Calculated properties

In3GaN3As (P3m1), +2% (11-20) biaxial strain, out-of-plane dimension fixed / PBEsol (remark: without LO-TO splitting) / top optical phonon 523 cm-1